Simulation summary

* RuO2 (P42/mnm), +1% uniaxial strain along [001], other dimensions held: GGA-PBEsol average nearest-neighbor distance 1.938 Å, min. O–1NN distance 1.938 Å, longest O–neighbour distance in the first coordination sphere 1.982 Å
* Al2 In1 P3 (#156), +3.6% [0001]/[1-100] shear strain: GGA-PBE average nearest-neighbor distance 2.407 Å, min. In–1NN distance 2.503 Å, longest In–neighbour distance in the first coordination sphere 2.572 Å
* Ba2 O6 Ta1 Ti1 (#123), +2.4% equibiaxial strain in (100), other strain components zero: GGA-PBEsol average nearest-neighbor distance 2.189 Å, min. O–1NN distance 2.019 Å, longest O–neighbour distance in the first coordination sphere 2.115 Å
* Nb1 S2 Te2 W1 (#187), +3.6% [11-20]/[1-100] shear strain: PBE+D3(BJ) average nearest-neighbor distance 2.590 Å, min. S–1NN distance 2.471 Å, longest S–neighbour distance in the first coordination sphere 2.498 Å